Computed values

## monoclinic ordered Sn0.1Ge0.9 (Cm), neutral vacancy on the Ge sublattice (VGe) (site 2 of 9), in the tin-rich limit, using a cell of 30 atoms
LDA results
formation energy E_f: 1.66 eV

## monoclinic C1 Ge3 Si4(010) surface (Cm), d_slab = 3.7 Å
LDA results
E_vac − E_VBM: 5.22 eV